[DFT-HSE06] trigonal AuCu2Sn3 [#164], Al_{Sn} defect (site 2 of 3), 1/18 substitution: substitution energy = -0.16 eV
[HSE06+D3(BJ)] trigonal ScTeI [#156]: calculated widest gap near the Fermi level = 2.108 eV, calculated gap between filled and empty levels = 2.108 eV
[DFT-PBEsol] Ni9Ga3B2C [P-3m1]: calculated band gap = 0.00 eV
[DFT-r2SCAN] (11-20)-oriented trigonal NaGeBiTe3 surface [#156], film 6.5 angstroms in thickness: calculated smallest direct gap = 0.915 eV
[PET-OMat-S (machine-learned potential)] orthorhombic Nb2C [#62]: energy of formation = -0.50 eV per atom [experimental value: Nb2C (β): formation enthalpy -195 kJ/mol (298.15 K)]
[DFT-r2SCAN] (110)-oriented B19 TiPt surface, film 5.9 angstroms in thickness: work function = 4.21 eV
[PBEsol+D3] Mg2Cd3S3Se2 [R3m], (11-20) surface, 4.1 Å film (remark: doubtful: it includes the strain energy of another functional's geometry): surface energy = 0.58 J/m²
[DFT-PBEsol] monoclinic Pd6Au5Ag [#10]: bulk modulus = 185 GPa
[SevenNet-0 (machine-learned potential)] monoclinic RuRh4 [#12]: volume = 14.2 Å³ per atom
[AM05] La2Ni2GeAs [P-6m2], In substituting for Ge, 1 in 4 (remark: doubtful: it includes the strain energy of another functional's geometry): substitution energy = 1.61 eV
[DFT-PBEsol] 2H-BaNiO3, Rh_{Ni} defect, 1/6 substitution (remark: doubtful: the cell isn't fully relaxed): calculated widest gap near the Fermi level = 0.675 eV, calculated gap between filled and empty levels = 0.000 eV
[vdW-DF-cx] trigonal Ba3Ti2PbO9 [#164], neutral V_{Ba} defect (site 2 of 2), 30-atom supercell, elemental reference states (remark: doubtful: it includes the strain energy of another functional's geometry): defect formation energy = 9.80 eV